Simulation summary

CuBSeS [Cc]
functional: Boltzmann equation in the hybrid HSE06
off-diagonal fraction κ$_{OD}$/κ$_{L}$ at room temperature from phonon Boltzmann transport at the HSE06 level: 1.84 %
max-to-min anisotropy ratio of the phonon thermal conductivity at room temperature from HSE06 BTE calculations: 1.24
min. principal κ$_{L}$ (300 K, BTE, HSE06): 6.41 W/m-K
HSE06 mean relative line width of the phonon modes at room temperature from the Peierls-Boltzmann equation: 1.78 %
orientation-averaged phonon thermal conductivity at room temperature calculated with the HSE06 hybrid functional: 7.17 W/m-K

GeSi7 [P-43m]
functional: Boltzmann equation in the hybrid HSE06
off-diagonal fraction κ$_{OD}$/κ$_{L}$ at room temperature from phonon Boltzmann transport at the HSE06 level: 0.34 %
max-to-min anisotropy ratio of the phonon thermal conductivity at room temperature from HSE06 BTE calculations: 1.00
min. principal κ$_{L}$ (300 K, BTE, HSE06): 70.88 W/m-K
HSE06 mean relative line width of the phonon modes at room temperature from the Peierls-Boltzmann equation: 0.30 %
orientation-averaged phonon thermal conductivity at room temperature calculated with the HSE06 hybrid functional: 70.88 W/m-K

Mo$_{3}$Zn$_{3}$N [No. 227]
functional: Boltzmann equation in the hybrid HSE06
off-diagonal fraction κ$_{OD}$/κ$_{L}$ at room temperature from phonon Boltzmann transport at the HSE06 level: 5.32 %
HSE06 mean relative line width of the phonon modes at room temperature from the Peierls-Boltzmann equation: 0.42 %

ScCrTeO$_{6}$ [No. 163]
functional: Boltzmann equation in the hybrid HSE06
off-diagonal fraction κ$_{OD}$/κ$_{L}$ at room temperature from phonon Boltzmann transport at the HSE06 level: 2.21 %
HSE06 mean relative line width of the phonon modes at room temperature from the Peierls-Boltzmann equation: 0.84 %

BaCu$_{2}$O$_{2}$ [No. 141]
functional: Boltzmann equation in the hybrid HSE06
off-diagonal fraction κ$_{OD}$/κ$_{L}$ at room temperature from phonon Boltzmann transport at the HSE06 level: 12.91 %
max-to-min anisotropy ratio of the phonon thermal conductivity at room temperature from HSE06 BTE calculations: 1.55
phonon thermal conductivity κ$_{ph}$ at room temperature in the direction of poorest heat conduction, calculated with HSE06: 1.84 W/m-K
HSE06 mean relative line width of the phonon modes at room temperature from the Peierls-Boltzmann equation: 4.71 %
HSE06-BTE ⟨κ$_{l}$⟩ at room temperature: 2.51 W/m-K

MgHg2Se2S [Cmc21]
functional: Boltzmann equation in the hybrid HSE06
off-diagonal fraction κ$_{OD}$/κ$_{L}$ at room temperature from phonon Boltzmann transport at the HSE06 level: 10.00 %
max-to-min anisotropy ratio of the phonon thermal conductivity at room temperature from HSE06 BTE calculations: 1.22
min. principal κ$_{L}$ (300 K, BTE, HSE06): 0.92 W/m-K
HSE06 mean relative line width of the phonon modes at room temperature from the Peierls-Boltzmann equation: 4.90 %
orientation-averaged phonon thermal conductivity at room temperature calculated with the HSE06 hybrid functional: 1 W/m-K

Ba2Ta2O7 [Cmcm]
functional: Boltzmann equation in the hybrid HSE06
off-diagonal fraction κ$_{OD}$/κ$_{L}$ at room temperature from phonon Boltzmann transport at the HSE06 level: 15.33 %
HSE06 mean relative line width of the phonon modes at room temperature from the Peierls-Boltzmann equation: 3.17 %
orientation-averaged phonon thermal conductivity at room temperature calculated with the HSE06 hybrid functional: 3.35 W/m-K

sulvanite-type Cu$_{3}$TaTe$_{4}$
functional: Boltzmann equation in the hybrid HSE06
off-diagonal fraction κ$_{OD}$/κ$_{L}$ at room temperature from phonon Boltzmann transport at the HSE06 level: 1.11 %
max-to-min anisotropy ratio of the phonon thermal conductivity at room temperature from HSE06 BTE calculations: 1.00
min. principal κ$_{L}$ (300 K, BTE, HSE06): 4.01 W/m-K
HSE06 mean relative line width of the phonon modes at room temperature from the Peierls-Boltzmann equation: 1.42 %
orientation-averaged phonon thermal conductivity at room temperature calculated with the HSE06 hybrid functional: 4.01 W/m-K

ZnBe2Te3 [Cc]
functional: Boltzmann equation in the hybrid HSE06
off-diagonal fraction κ$_{OD}$/κ$_{L}$ at room temperature from phonon Boltzmann transport at the HSE06 level: 0.56 %
max-to-min anisotropy ratio of the phonon thermal conductivity at room temperature from HSE06 BTE calculations: 1.13
min. principal κ$_{L}$ (300 K, BTE, HSE06): 16.85 W/m-K
HSE06 mean relative line width of the phonon modes at room temperature from the Peierls-Boltzmann equation: 0.49 %
orientation-averaged phonon thermal conductivity at room temperature calculated with the HSE06 hybrid functional: 18.07 W/m-K

SrFeN$_{2}$ [No. 2]
functional: Boltzmann equation in the hybrid HSE06
off-diagonal fraction κ$_{OD}$/κ$_{L}$ at room temperature from phonon Boltzmann transport at the HSE06 level: 11.32 %
mean phonon Γ/ω (HSE06, 300 K): 3.0 %

La$_{4}$O$_{4}$S$_{3}$ [No. 38]
functional: Boltzmann equation in the hybrid HSE06
off-diagonal fraction κ$_{OD}$/κ$_{L}$ at room temperature from phonon Boltzmann transport at the HSE06 level: 3.93 %
maximum-to-minimum directional phonon thermal conductivity ratio at room temperature from HSE06: 2.14
phonon thermal conductivity κ$_{ph}$ at room temperature in the direction of poorest heat conduction, calculated with HSE06: 3.39 W/m-K
mean phonon Γ/ω (HSE06, 300 K): 1.9 %
HSE06-BTE ⟨κ$_{l}$⟩ at room temperature: 5.49 W/m-K

cubic ZnS
functional: Boltzmann equation in the hybrid HSE06
off-diagonal fraction κ$_{OD}$/κ$_{L}$ at room temperature from phonon Boltzmann transport at the HSE06 level: 1.01 %
max-to-min anisotropy ratio of the phonon thermal conductivity at room temperature from HSE06 BTE calculations: 1.00
min. principal κ$_{L}$ (300 K, BTE, HSE06): 35.47 W/m-K
HSE06 mean relative line width of the phonon modes at room temperature from the Peierls-Boltzmann equation: 1.93 %
orientation-averaged phonon thermal conductivity at room temperature calculated with the HSE06 hybrid functional: 35.5 W/m-K
experimental value: thermal conductivity = 26.5 W/(m K) (zincblende, 273 K)

SrZrN$_{2}$ [No. 166]
functional: Boltzmann equation in the hybrid HSE06
off-diagonal fraction κ$_{OD}$/κ$_{L}$ at room temperature from phonon Boltzmann transport at the HSE06 level: 7.31 %
max-to-min anisotropy ratio of the phonon thermal conductivity at room temperature from HSE06 BTE calculations: 1.30
min. principal κ$_{L}$ (300 K, BTE, HSE06): 4.24 W/m-K
HSE06 mean relative line width of the phonon modes at room temperature from the Peierls-Boltzmann equation: 5.91 %
orientation-averaged phonon thermal conductivity at room temperature calculated with the HSE06 hybrid functional: 5.09 W/m-K

K2HgSnSe4 [I-42m]
functional: Boltzmann equation in the hybrid HSE06
off-diagonal fraction κ$_{OD}$/κ$_{L}$ at room temperature from phonon Boltzmann transport at the HSE06 level: 17.72 %
max-to-min anisotropy ratio of the phonon thermal conductivity at room temperature from HSE06 BTE calculations: 3.36
min. principal κ$_{L}$ (300 K, BTE, HSE06): 0.37 W/m-K
HSE06 mean relative line width of the phonon modes at room temperature from the Peierls-Boltzmann equation: 7.14 %
orientation-averaged phonon thermal conductivity at room temperature calculated with the HSE06 hybrid functional: 0.70 W/m-K

Sc$_{4}$Zr$_{3}$O$_{12}$ [No. 2]
functional: Boltzmann equation in the hybrid HSE06
off-diagonal fraction κ$_{OD}$/κ$_{L}$ at room temperature from phonon Boltzmann transport at the HSE06 level: 28.76 %
maximum-to-minimum directional phonon thermal conductivity ratio at room temperature from HSE06: 1.29
phonon thermal conductivity κ$_{ph}$ at room temperature in the direction of poorest heat conduction, calculated with HSE06: 3.09 W/m-K
mean phonon Γ/ω (HSE06, 300 K): 3.5 %
HSE06-BTE ⟨κ$_{l}$⟩ at room temperature: 3.45 W/m-K

VO [No. 59]
functional: Boltzmann equation in the hybrid HSE06
off-diagonal fraction κ$_{OD}$/κ$_{L}$ at room temperature from phonon Boltzmann transport at the HSE06 level: 0.19 %
HSE06 mean relative line width of the phonon modes at room temperature from the Peierls-Boltzmann equation: 0.59 %